Ca4RuIr2 [C2/m] / DFT (r2SCAN) / permittivity at 633 nm (ε1) 5.1 / permittivity at 633 nm (ε2) 16
monoclinic TlBiBr$_4$ [C2/c, monoclinic] / r2SCAN shifted to the HSE06 gap with spin–orbit coupling / refractive index at 589 nm (nearly perpendicular to the ab plane) 2.41 / refractive index at 589 nm (at 6° from a) 2.45 / refractive index at 589 nm (along b) 2.56
MnRuSn4 [I4/mcm] / r2SCAN with spin–orbit coupling / magnetic anisotropy constant -1.27 MJ/m³ / magnetic anisotropy energy -0.99 meV per magnetic atom
orthorhombic Mg$_5$Ti [Pmma, orthorhombic] / DFT (r2SCAN) / bulk modulus 46 GPa
tetragonal Ba$_2$ZnIn [P4/mmm, tetragonal] / DFT (r2SCAN) / absorption of a small sphere in water (400 to 700 nm) 38 μm²/μm³ / absorption of a small sphere in water (700 to 1350 nm) 7.2 μm²/μm³
monoclinic MgH$_2$F$_6$ [C2/c, monoclinic] / r2SCAN shifted to the HSE06 gap / refractive index at 589 nm (at 16° from c) 1.28 / refractive index at 589 nm (along b) 1.35 / refractive index at 589 nm (at 33° from a) 1.42
C12H16GaNO5W [P-1] / r2SCAN+rVV10 / nearest neighbours (H–C) 1.09 Å / nearest neighbours (C–O) 1.15 Å / nearest neighbours (N–C) 1.49 Å / nearest neighbours (H–Ga) 1.55 Å / nearest neighbours (H–W) 1.84 Å
trigonal Co$_2$Pd [P$\bar{3}$m1, trigonal] / DFT (r2SCAN) / mean interband ε2 from 800 to 2500 nm 55
monoclinic Fe$_2$Rh$_3$Ir$_5$ [C2/m, monoclinic] / DFT (r2SCAN) / largest spin moment within a sphere 3.24 μB
cubic Co$_{25}$Ni$_4$ [I$\bar{4}$3m, cubic] / r2SCAN with spin–orbit coupling / spin magnetisation 1.78 T
hexagonal Mg$_3$PdAu$_2$Ga$_3$ [P$\bar{6}$2m, hexagonal] / DFT (r2SCAN) / formation energy -0.52 eV per atom
K2CeYSe4 [P2/m] / r2SCAN+rVV10 / mean Bader charge (K) 0.80 e / mean Bader charge (Ce) 1.81 e / mean Bader charge (Y) 1.98 e / mean Bader charge (Se) -1.35 e